Computed values

* transition state of the gas-phase protolysis YCp3 + HI → YCp2I + CpH, S = 0 pathway: ωB97X-D3(BJ) distance between the Y and C atoms of the bond being broken 2.70 angstrom, Mayer bond order of the scissile yttrium–carbon bond 1.19, distance between the H and I atoms of the bond being broken 1.74 angstrom, Mayer bond order of the scissile hydrogen–iodine bond 0.67, length of the forming Y–I bond 3.17 angstrom, Mayer bond order between the bond-forming Y and I atoms 0.41